{"formula": "Ta2Nb3Mn", "sg": "#166", "xc": "hybrid DFT (HSE06)", "remark": "without LO-TO splitting", "maximum zone-center phonon frequency (no LO-TO splitting) [1/cm]": 364}
{"formula": "VCu", "sg": "#221", "xc": "DFT (PBEsol)", "remark": "without LO-TO splitting", "maximum zone-center phonon frequency (no LO-TO splitting) [1/cm]": 192}
{"formula": "ordered Ca0.5Ba0.5Se", "sg": "#166", "xc": "DFT (r2SCAN)", "remark": "without LO-TO splitting", "maximum zone-center phonon frequency (no LO-TO splitting) [1/cm]": 207}
{"formula": "ordered Zr0.5Ti0.5W2Mo3", "sg": "#12", "xc": "DFT (r2SCAN)", "remark": "without LO-TO splitting", "maximum zone-center phonon frequency (no LO-TO splitting) [1/cm]": 290}